DFT results

[DFT-r2SCAN] monoclinic ordered Ge0.75Si0.25O2 [No. 12], uniaxially strained by -2.4% along [001]: unit-cell parameter a = 8.795 Å, unit-cell parameter b = 5.677 Å, unit cell dimension c = 4.258 Å, ρ = 5.842 g/cc, average distance from each atom to its closest neighbor = 1.820 Å, smallest first-neighbour distance of germanium = 1.852 Å